[r²SCAN+rVV10] Ti2V3P5 (Cmcm): largest local moment = 1.28 μB, energetic preference for ferromagnetism over the lowest-lying alternative ordering = -54 meV per magnetic atom
[r²SCAN] cobalt monoboride (Cmcm) (remark: the magnetic order is undecided): largest local moment = 0.24 μB, saturation magnetic polarisation J_s = 0.00 T, absolute spin polarisation at the Fermi level = 0.00 %, energetic preference for ferromagnetism over the lowest-lying alternative ordering = 0.0 meV per magnetic atom
[r²SCAN+U] distrontium cuprate (Immm): largest local moment = 0.53 μB, saturation magnetic polarisation J_s = 0.00 T, energetic preference for ferromagnetism over the lowest-lying alternative ordering = -175 meV per magnetic atom [observed: ordered moment 0.06 μB (for Cu)]
[r²SCAN] CuNiGaS3 (C2221): largest local moment = 1.24 μB, saturation magnetic polarisation J_s = 0.00 T, energetic preference for ferromagnetism over the lowest-lying alternative ordering = -28 meV per magnetic atom
[r²SCAN] FeCoPd3Ge3 (P-31m): largest local moment = 2.26 μB, saturation magnetic polarisation J_s = 0.00 T, absolute spin polarisation at the Fermi level = 0.00 %, energetic preference for ferromagnetism over the lowest-lying alternative ordering = -75 meV per magnetic atom
[r²SCAN] V2CuSn (I4/mcm): largest local moment = 1.96 μB, saturation magnetic polarisation J_s = 0.00 T, absolute spin polarisation at the Fermi level = 0.00 %, energetic preference for ferromagnetism over the lowest-lying alternative ordering = -211 meV per magnetic atom
[r²SCAN] Mn2TiAl (Fm-3m): largest local moment = 2.98 μB, saturation magnetic polarisation J_s = 0.89 T, absolute spin polarisation at the Fermi level = 25 %
[r²SCAN+rVV10] YFe3Co2 (P6/mmm): largest local moment = 2.82 μB, saturation magnetic polarisation J_s = 1.46 T, absolute spin polarisation at the Fermi level = 53 %, energetic preference for ferromagnetism over the lowest-lying alternative ordering = 171 meV per magnetic atom